Calculated properties

Task: estimate the r2SCAN result for InGa6P3As4 in R3m.
Answer: electron band mass 0.10 m_e

Task: estimate the r2SCAN result for SnSi5C6 in P-4m2 (remark: doubtful).
Answer: electron band mass 0.29 m_e

Q: What does MS0 give for orthorhombic Ge2H6O2S in Cmcm (ε = -2.25% along [010], all other strain components zero)?
A: The electron band mass is 0.79 m_e.

Task: estimate the HSE06 result for rhombohedral KIBr2 in R-3m.
Answer: electron band mass 0.67 m_e

Task: estimate the r2SCAN result for SrMg2Bi2O8 in R-3.
Answer: electron band mass 0.32 m_e

Q: What does vdW-DF-C09 give for cubic CsH in Pm-3m ((111) plane strained biaxially by +1%) (remark: doubtful)?
A: The electron band mass is 0.36 m_e.

Task: estimate the rVV10 result for orthorhombic CF3I in Cmce (under an applied pressure of 0.5 GPa) (remark: doubtful: the result may have an error that comes from the set-up or the analysis).
Answer: electron band mass 7.80 m_e

Q: What does HSE06 give for orthorhombic AuAlSTe in I2_12_12_1?
A: The electron band mass is 0.15 m_e.